DFT results

Formula & Space group & Theory & Mean atomic volume [A^3/atom] \\
\hline
CdSnSbAs & Cc & r2SCAN+rVV10 & 31.1 \\
filled skutterudite SrRu$_{4}$Sb$_{12}$ & - & r²SCAN & 24.1 \\
Sc$_{3}$IrO$_{6}$ (scandium iridium oxide) & #148 & r²SCAN & 11.7 \\
Pd$_{14}$AgSb (palladium silver antimonide) & #123 & r²SCAN & 15.3 \\